With PBE-D3, we obtain for H2O/LiCl(001) (Na site, ε = −2%) an adsorbate–site distance of 2.38 Å and a shift of the vacuum level of -0.29 eV.

With PBE-D3, we obtain for CO/MgO(001) (Zn site, ε = +2%) an adsorbate–site distance of 2.38 Å and a shift of the vacuum level of -0.046 eV.